Simulation summary

According to PET-OMAD-S (machine-learned potential), a neutral O-site vacancy (V_O) in paratellurite (tellurium(IV) oxide) (24-atom supercell, Te-rich conditions) has a formation energy E_f of 1.09 eV.